Calculated properties

Within r2SCAN, PbHg2ZnTe4 in No. 25 is found to have a lattice constant a of 4.574 Å, a lattice constant b of 9.909 Å, a lattice constant c of 6.395 Å, a density of 6.784 g/cm³, a mean distance to the nearest neighbour of 2.783 Å and a mean distance from Te to its 4 nearest neighbours of 2.886 Å.
NaAgMgSiTe4 in No. 82 was studied in r2SCAN, where its volume equals 32.9 Å³/atom.
Within HSE06, Hf3NbC4 in Pmmm is found to have a density of states within about 0.2 eV of the Fermi level of 0.151 states/eV per atom.
Within MACE-MPA-0 (machine-learned potential), LaAlSi in No. 109 is found to have a volume of 22.9 Å³/atom.
K3CuC4N4 in R3c was studied in r2SCAN, where its static dielectric constant equals 5.9.
Within optB86b-vdW, Zr3Zn2In in No. 123 is found to have a density of states within about 0.4 eV of the Fermi level of 0.830 states/eV per atom.
Within PET-OMAD-S (machine-learned potential), Mg3Zn2O5 in No. 71 is found to have a mean lattice thermal conductivity at 300 K of 9.604 W/(m K) and a mean lattice thermal conductivity at 300 K with a single isotope of each element of 9.788 W/(m K).
WMnCrAl in No. 216 was studied in MACE-MPA-0 (machine-learned potential), where its volume equals 13.2 Å³/atom.